TaMoCo6 (space group P4/mmm), under biaxial strain of +3% in the (001) plane / MACE-MPA-0 (machine-learned potential) / volume: 12.2 Å³/atom
TlGaSSe (space group P3m1) / PBE+D4 / volume: 25.7 Å³/atom
MnPt2Ni9 (space group P4/mmm) / PET-OMat-S (machine-learned potential) / volume: 11.8 Å³/atom
WNbC2 (space group R-3m) / PET-OMat-S (machine-learned potential) / volume: 11.0 Å³/atom
Mg4SeTe3 (space group I-42m) / DFT-PBE / volume: 33.0 Å³/atom
TiAlSb2 (space group P-4m2) / DFT-PBE / volume: 31.1 Å³/atom
ZrSi3O8 (space group C222) / rigid-ion Morse (force field) (remark: doubtful: it relaxed to a cell whose proportions differ from the given one's by over 8%) / volume: 10.4 Å³/atom
Cs2Ni3CrF12 (space group R-3m) / PBE+U / volume: 15.6 Å³/atom
Al2B4N5As (space group P-3m1) / PBE+D3(BJ) / volume: 11.5 Å³/atom
TiSi3C4 (space group P-4m2), +2.4% [001] uniaxial strain / MACE-MPA-0 (machine-learned potential) / volume: 11.3 Å³/atom
GeZrN2 (space group R-3m) / DFT-PBE / volume: 13.1 Å³/atom
CdSiMoO6 (space group P312) / DFT-PBEsol / volume: 11.2 Å³/atom
LiSc2Ga2 (space group P4/mbm), under biaxial strain of -2.4% in the (100) plane / DFT-PBE / volume: 19.0 Å³/atom
Sc4InAlN6 (space group C2/m), +1% [001] uniaxial strain / PET-OMat-S (machine-learned potential) / volume: 11.3 Å³/atom
CSi7 (space group P-43m) / DFT-PBEsol / volume: 17.2 Å³/atom
Ga6AlAs7 (space group R3m) / DFT-PBEsol / volume: 22.7 Å³/atom